First-principles data

bismuth telluride iodide in P3m1 by DFT-HSE06 -> calculated lowest direct bandgap 1.73 eV, calculated E_gap with SO coupling 0.44 eV, calculated min. direct gap (incl. SOC) 0.46 eV [experiment: optical gap = 0.46 eV (light polarised E parallel to c, possibly direct transition); BiTeI (P-3m1): band gap = 0.38 eV]
IrNi₃Sc₂Si₄ in P4̄m2 by DFT-r2SCAN -> ω_p 4.49 eV, √⟨v_F²⟩ 5.37 ×10⁵ m/s, interconnect figure of merit ρλ 13.5 ×10⁻¹⁶ Ω m², minimum plasma frequency 4.07 eV, largest principal plasma frequency 4.69 eV, product of resistivity and electron mean free path along the most favourable axis 12.3 ×10⁻¹⁶ Ω m²
MoSr₂BaN₄ in Pmn2₁ by DFT-r2SCAN -> bulk modulus K 72 GPa
BiPd₆Ba₂As in R3̄m by DFT-r2SCAN -> real part of the dielectric constant at a wavelength of 633 nm 1.9, ε_2 at 633 nm 17
Y2CuZn3Ga4 in P-4m2 by DFT-r2SCAN -> Y 4d electron count per atom (filled states) 2.3, DOS-weighted average of E − E_F over occupied Y 4d states -2.31 eV, Cu 3d electron count per atom (filled states) 9.7, DOS-weighted average of E − E_F over occupied Cu 3d states -3.23 eV, Zn 3d electron count per atom (filled states) 9.9, DOS-weighted average of E − E_F over occupied Zn 3d states -7.77 eV
ReErB₄ in Pbam by DFT-r2SCAN -> interband ε_2 at 0.5 eV 55, interband ε_2 at 0.75 eV 20, interband ε_2 at 1 eV 11, interband ε_2 at 1.25 eV 16, interband ε_2 at 1.5 eV 17, interband ε_2 at 2 eV 15
LaYCo6 in R3m by DFT-r2SCAN -> Co–Co nearest-neighbor distance 2.32 angstrom, closest Y–Co contact distance 2.94 angstrom, closest La–Co contact distance 2.98 angstrom
Pd14AgBi in P4/mmm by DFT-r2SCAN -> interband ε_2 at 0.5 eV 136, interband ε_2 at 0.75 eV 76, interband ε_2 at 1 eV 50, interband ε_2 at 1.25 eV 39, interband ε_2 at 1.5 eV 31, interband ε_2 at 2 eV 19